First-principles data

According to r²SCAN+D3(BJ), Br1 Cl1 O1 Os1 in C2/c has a volumetric mass density of 6.693 g/cm³, an avg. NN distance r_NN of 2.159 angstrom, a lattice constant a of 5.206 angstrom, a b-axis length of 11.72 angstrom, a c of 5.230 angstrom and a ∠(a, c) of the conventional cell of 90.50 deg.

At the r²SCAN level, Ir1 Rh1 Sn1 in Pnma shows a volumetric mass density of 14.44 g/cm³, an avg. NN distance r_NN of 2.675 angstrom, a lattice constant a of 5.605 angstrom, a b-axis length of 4.170 angstrom, a c of 8.147 angstrom and an average distance d_avg from Rh to the 13 nearest atoms of 2.879 angstrom.